DFT results

With transition-state theory on ωB97M-V//r2SCAN+rVV10, we obtain for the reaction O-[C3H9Si]* + ZrCl4 → O-ZrCl3* + [C3H9Si]Cl at a full inhibitor layer of (dimethylamino)trimethylsilane (bound by SiMe3(NMe2) + H* → SiC3H9* + C2H7N; 2.5 per nm²) on amorphous HfO2 surface with an OH density of 6.7 nm⁻² (surface cell area 1.19 nm², p = 10 Pa) (remark: not checked against measurements; one patch of a glass that a learned potential made; with estimated vibrations) a log10 of the site-normalized net reaction rate in s⁻¹ at 150 °C, with competing channels neglected of -1.2, a log10 of the site-normalized net reaction rate in s⁻¹ at 250 °C, with competing channels neglected of 1.3 and a log10 of the site-normalized net reaction rate in s⁻¹ at 350 °C, with competing channels neglected of 1.1.

With transition-state theory on optB88-vdW//r2SCAN+rVV10, we obtain for the reaction Si2Cl6 → Si(SiCl3)Cl2* + Cl* at a full inhibitor layer of aniline (bound by aniline → C6H6N* + ½ H2; 4.5 per nm²), less one molecule per cell, on clean TiN(100) surface (surface cell area 1.78 nm², p = 10 Pa) (remark: not checked against measurements; from a constrained structure, not a true saddle; the product can fall back, so it assumes a further step that takes 1 s; the top may be a constrained point on the way into the layer; with estimated vibrations) a log10 of the site-normalized net reaction rate in s⁻¹ at 250 °C, with competing channels neglected of -1.1, a log10 of the site-normalized net reaction rate in s⁻¹ at 400 °C, with competing channels neglected of -2.2 and a log10 of the site-normalized net reaction rate in s⁻¹ at 550 °C, with competing channels neglected of -4.2.